According to hybrid DFT (HSE06), Sr2NF [R-3m] has a computed band gap of 2.62 eV.

According to hybrid DFT (HSE06), stetindite (CeSiO4) has a computed band gap of 3.19 eV.

According to DFT (r2SCAN), Ba4Al6O13 [R32] has a computed band gap of 4.07 eV.

At the hybrid DFT (HSE06) level, CaN7 [Fmmm] shows a computed band gap of 0.00 eV.

At the DFT (r2SCAN) level, LiRh6In5 [C2/m] shows a computed band gap of 0.00 eV.

At the hybrid DFT (HSE06) level, Mg4InSbTe4 [C2221] shows a computed band gap of 1.95 eV.

At the DD-RSH-CAM with spin-orbit coupling level, LiSrCdAsS [P-3m1] shows a computed band gap of 2.14 eV.

At the hybrid DFT (HSE06) level, KGaTe2 [I4/mcm] shows a computed band gap of 1.44 eV.

At the G0W0 with spin-orbit coupling level, CaHg3Cd3O6(OH)Cl [C2/m] shows a computed band gap of 2.63 eV.

According to r2SCAN+rVV10, MgGeTe2 [R-3m] has a computed band gap of 0.43 eV.

At the r2SCANh level, Li11CuZr4Nb4Te8O48 [P1] shows a computed band gap of 1.70 eV.

At the hybrid DFT (HSE06) level, FeGaSiO5 [Pnma] shows a computed band gap of 3.95 eV.

At the HSEsol level, Mg5O4Te [C2] shows a computed band gap of 2.53 eV.

According to hybrid DFT (HSE06), KLiO [Cmce] has a computed band gap of 4.27 eV.

According to G0W0 with spin-orbit coupling, InAs5O9 [P-3] has a computed band gap of 4.72 eV.

At the r2SCAN+rVV10 level, Bi3NbO5Cl4 [P21/m] shows a computed band gap of 0.83 eV.